According to r²SCAN+rVV10, Cs2Pb2O3 in I213 has a net magnetic moment μ of 0.00 Bohr magnetons per atom.

According to r2SCAN, SrZr2O5 in P-62m has a net magnetic moment μ of 0.00 Bohr magnetons per atom.

At the r2SCAN level, AuZn in P213 shows a net magnetic moment μ of 0.00 Bohr magnetons per atom.

At the r2SCAN level, Cu2ZnAs2S3 in Amm2 shows a net magnetic moment μ of 0.00 Bohr magnetons per atom.

At the r²SCAN0 level, jarandolite (CaB3O4(OH)3) shows a net magnetic moment μ of 0.00 Bohr magnetons per atom.

According to r²SCAN+rVV10, YMnTe3 in P21/m has a net magnetic moment μ of 0.00 Bohr magnetons per atom.

According to r²SCAN+rVV10, Sn3GeTe4 in R3m has a net magnetic moment μ of 0.00 Bohr magnetons per atom.

According to r²SCANh, NaTmZnWO6 in P21 (remark: 4f moments left out) has a net magnetic moment μ of 0.00 Bohr magnetons per atom.